{"compound": "GaInO₄Zn", "space_group": "P2/m, #10", "system": "vacancy–Al defect pair (VO–AlZn), cations ordered, O site, first shell of 2 Ga + 2 Zn with mean distance 2.03 Å, m_tot = 1 μB at q = +2 and 0 μB at q = +1, metastable (not lowest-energy) state at q = +2", "method": "DFT-HSE06", "remark": "one charge is never the lowest (negative U); the pair isn't bound at some charges", "(2+/+) defect level above the top of the valence band [eV]": 1.58, "(2+/+) defect level below the bottom of the conduction band [eV]": 1.44}
{"compound": "AsH₃ on α-cristobalite SiO₂(101) with 4.9 single silanols per nm²", "system": "molecular adsorption, coverage 0.61 nm⁻²", "method": "HSE06-D3//r2SCAN+rVV10", "remark": "the same calculation in r2SCAN+rVV10 missed its lab check", "ΔE_ads (negative means binding) [eV]": -0.38}